Simulation summary

crystal, space group, system, method, remark, result
"bare Si(100), with buckled dimers (p(2×2))", -, "one impact of a neutral 50 eV Kr atom, incident along the normal, on a line that passes 1.79 Å from Si at the top and 0.84 Å from Si 1.4 Å below the top, slab at 0 K, at the moment of the greatest force on the projectile", r²SCAN+rVV10 on r²SCAN geometries, "not checked against measurements; one trajectory, not a mean", potential energy with respect to the substrate at rest and the projectile at infinite separation 12.52 eV
OH-terminated α-cristobalite SiO₂(101) with 4.9 single Si-OH groups per nm², -, "band of the bend of OH bonded to Hf and Si (one mode per cell) at the reacting site after the step O-H* + HfI4 → O-HfI3* + HI, slab model with a cell area of 1.6 nm²", r²SCAN+rVV10, such values missed their lab check in r2SCAN+rVV10; the product may have lower forms, harmonic vibrational wavenumber ν̃ 1153 cm⁻¹; harmonic band position after H → D exchange 873 cm⁻¹
reconstructed β-Si₃N₄(0001) without any termination, -, "one impact of a neutral 35 eV Ar atom, impact along the surface normal, aimed at 0.1 Å from the centre of the broadest gap between the top-lying atoms, b = 0.24 Å relative to N 1.7 Å below the top and b = 1.54 Å relative to Si 1.9 Å below the top, slab at 0 K, depths from the host's highest atom, sign negative above it", r²SCAN molecular dynamics, "one trajectory, not a mean", total kinetic energy of the slab atoms after 48.2 fs 9.83 eV; total kinetic energy of the slab atoms after 90 fs 5.00 eV; total kinetic energy of the slab atoms after 162.4 fs 7.45 eV; total kinetic energy of the slab atoms after 184.4 fs 8.71 eV; total kinetic energy of the slab atoms after 200.2 fs 8.25 eV; total kinetic energy of the slab atoms after 229.6 fs 6.40 eV
alpha-Al₂O₃, -, "vacancy–magnesium complex (V_Al–Mg_Al), lowest-energy configuration for each charge state", DFT-HSE06, the pair may not be bound; the supercell may bias an open shell's anisotropy; not checked against measurements, "minimum principal component of the elastic dipole tensor, charge state -2, Fermi level at the valence band maximum (positive for expansion) 10.1 eV; median eigenvalue of P_ij for q = -2 and E_F = E_v (positive = lattice expansion) 17.5 eV; elastic dipole tensor, max. principal value (q = -2, E_F at VBM, > 0 for expansion) 21.7 eV"
a-GaZnO (Ga:Zn = 5:1), -, "Zn atom (bonded to 4 O at 1.91 to 2.02 Å), undefected host, quenched structure no. 5", DFT-r2SCAN, such values missed their lab check; a learned potential made the glass, C_Q (e²qQ/h) of ⁶⁷Zn 19.3 MHz; EFG asymmetry parameter η 0.12
baddeleyite-type HfO₂, -, "niobium–calcium complex (Nb_Hf–Ca_Hf), charge -2, spin 1/2, about C1 symmetry, nucleus: Hf with 7 O at 2.04 to 2.24 Å, 3.59 Å from the atom with the most spin", r²SCAN on HSE06 geometries, -, N↑ − N↓ in the atom's Voronoi cell 0.002 electrons
Cl_O in amorphous Ga-Zn oxide (Ga:Zn = 1:5), -, "O site originally coordinated by Ga (1.84 Å) and three Zn (1.96, 2.06 and 2.15 Å)", DD-PBE0, a learned potential made the glass; not checked against measurements; one site in one model, "Fermi level, counted upwards from the conduction band minimum, at which the ion takes two electrons and parts into a neutral O vacancy and a distant ion (charge +1) -0.60 eV"
gas-phase dissociative electron attachment e⁻ + CuCp(C2H4) → CuCp⁻ + C2H4, -, -, CCSD(T)//ωB97X-D3(BJ), not checked against measurements; a structure keeps a stray imaginary mode, thermodynamic energy threshold E_thr at 0 K 1.15 eV
In₂O₃ in the amorphous state, -, "In atom (bonded to 5 O; 3.91 Å from the defect) at interstitial H (charge -1; as H on metal; nearest metals In at 1.9 Å, In at 2.7 Å, In at 2.9 Å, In at 3.1 Å and In at 3.2 Å)", DFT-r2SCAN, "such values missed their lab check, which had only other elements; a learned potential made the glass; usually not the lowest form at this charge", ¹¹⁵In C_Q 267 MHz; EFG asymmetry parameter η 0.59
TaSi₂, "P6₂22, #180", "yttrium diffusion via vacancies, substitutional on the Ta site, paired with V_Ta", optB86b-vdW on r²SCAN geometries, not checked against measurements; an upper bound; activation energies built on it missed their lab check, "diffusion barrier along [001] 5.59 eV; upper bound on the barrier to 3D long-range migration, E_m 5.60 eV; E_saddle,max (solute hops) − E_min (solute–vacancy pair) 4.96 eV"
rhombohedral LaAlO3, R-3c, "Hf on Al's site next to N on O's site, charge 0, C1 symmetry", DFT-r2SCAN, the structure changed as it relaxed, N-Al bond distance at the defect site 1.859 Å; total spin magnetic moment 0 μ_B
"hydrogen-passivated (2×1) reconstruction of the germanium (001) surface, outside the reaction site", -, "reaction Si2H5* + H* → SiH2* + SiH4(g) (elimination from an adsorbed fragment; the group's SiH3 leaves with the other site's H, and its Si atom bonds to that site) at the two atoms of one dimer (Ge-Si2H5 and Ge-H), 2.56 nm² simulation cell", rev-vdW-DF2//r²SCAN+rVV10, not checked against measurements, "reaction energy to the separated products 1.10 eV; reaction energy ΔE before by-product desorption, products adsorbed 0.88 eV; desorption energy of the gas-phase product 0.22 eV"